{"formula": "reaction Ir(CH2CHCHCH)(Cp)* → Ir(Cp)* + CH2CHCHCH* on Ir(100)", "xc": "optB88-vdW//rev-vdW-DF2", "remark": "this method puts whole depositions too far uphill", "reaction energy with each species adsorbed separately [eV]": -0.82}
{"formula": "the reaction Rh(hfac)(CO)2* + O* → Rh(CO)2* + CF3C(O)2CHC(CF3)O* on Rh(100)", "case": "hfac: hexafluoroacetylacetonate", "xc": "RPBE//rev-vdW-DF2", "remark": "this method puts whole depositions too far uphill", "reaction energy with each species adsorbed separately [eV]": 0.52}
{"formula": "the reaction NH3* + O* → NH2* + OH* on Al-terminated Ni2Al3(10-11)", "xc": "rev-vdW-DF2", "remark": "not checked against measurements", "reaction energy with each species adsorbed separately [eV]": -0.18}
{"formula": "(111) surface of germanium with every outermost atom terminated by a single hydrogen atom", "case": "etch step (*Ge)GeH2Cl → *GeH + GeHCl(g) (GeHCl leaving), computational cell spanning 1.25 nm² in the surface plane", "xc": "HSE06-D3(BJ)//r²SCAN+rVV10 with a CCSD(T) cluster correction", "remark": "r2SCAN+rVV10 missed its lab check on desorption", "ΔE for the reaction giving separated products [eV]": 1.82}
{"formula": "dissociation of adsorbed HCHO into adsorbed CH2 and O on Br-precovered Mo(110) (6.2 Br atoms per nm²)", "case": "1.12 nm² of surface per periodic cell", "xc": "r²SCAN+rVV10//rev-vdW-DF2", "remark": "not checked against measurements", "reaction energy with each species adsorbed separately [eV]": -1.91}
{"formula": "otherwise clean Si(001)-2×1, strained by +3.0% in its plane", "case": "reaction SiH2Cl* → SiH2* + Cl* (decomposition of an adsorbed fragment; the group's Cl moves to a surface Si atom that is three or more bonds from its site, and its Si atom bonds to a surface Si atom that is two bonds from its site) at the two atoms of one dimer (Si-SiH2Cl and Si-Cl), 2.51 nm² cell", "xc": "HSE06-D3(BJ)//r²SCAN+rVV10", "remark": "not checked against measurements; a bare dimer is flat rather than buckled in some state; on this stretched face a flat dimer may be lower; the path was followed in a higher electronic state; the reference surface relaxed to a lower form", "energy of the products relative to the reactants [eV]": -0.49}
{"formula": "the reaction CH3C(C)C(C)CH2* → CH2C(C)C(C)CH2* + H* on Al/Ru-terminated RuAl(110)", "xc": "optB88-vdW//rev-vdW-DF2", "remark": "not checked against measurements", "reaction energy with each species adsorbed separately [eV]": -0.08}
{"formula": "hydroxylated α-cristobalite SiO2(101) with 4.9 single silanols per nm²", "case": "etch step (*NH)3SiF + HF(g) + HF(g) → (*NH)2SiF2 + *NH2 + HF(g) (HF breaking the Si-N back bond, with a second HF as the proton's relay; NH in place of three of the site's O neighbours), simulation cell with a 1.63 nm² cross-section parallel to the surface", "xc": "ωB97M-V//r²SCAN+rVV10 with a CCSD(T) cluster correction", "remark": "not checked against measurements", "energy of the separated products relative to the separated reactants [eV]": -0.41, "E(adsorbed products) − E(separated reactants) [eV]": -0.86}
{"formula": "amorphous InGaZnO4 with a surface OH density of 6.9 nm⁻²", "case": "reaction O-H* + SnCl4 → O-SnCl3* + HCl (first ligand exchange), calculated in a cell of 1.16 square nanometers", "xc": "r²SCAN+rVV10", "remark": "not checked against measurements; one patch of a glass that a learned potential made; other bonds change too", "E_rxn (non-interacting reactants to non-interacting products) [eV]": -0.74}
{"formula": "dissociation of adsorbed SiI3OH into adsorbed SiI3 and OH on the Si-terminated Mo5Si3(110) surface", "xc": "RPBE//rev-vdW-DF2", "remark": "not checked against measurements; an adsorbed state has a lower form, perhaps behind a barrier", "reaction energy with each species adsorbed separately [eV]": -0.32}
{"formula": "bare anatase TiO2(001) surface", "case": "etch step HCl(g) → Cl (on 1 Ti) + H (on 1 O), with the surface's Ti-O parted (HCl splitting its H-Cl bond, starting over Ti and O), simulation cell with a 1.28 nm² cross-section parallel to the surface", "xc": "r²SCAN+rVV10", "remark": "not checked against measurements; the surface is metastable, as it has a lower form", "ΔE from the separated reactants to the product [eV]": -2.24}
{"formula": "AlN(10-10), with one NH2 on each top Al and one H on each top N", "case": "etch step *Al + *NH2 + HCl(g) + H2O(g) → *Al-Cl + H2O(g) + NH3(g) (HCl turning NH2 into NH3, with H2O as the proton's relay), 0.93 nm² cell", "xc": "HSE06-D3(BJ)//r²SCAN+rVV10", "remark": "not checked against measurements", "E_rxn (non-interacting products minus non-interacting reactants) [eV]": -1.00, "energy of the separated products relative to the separated reactants for the best site found [eV]": -1.09, "final-state energy relative to the separated reactants (products still adsorbed) [eV]": -1.89, "energy to remove the two co-adsorbed product molecules to the gas phase [eV]": 0.90}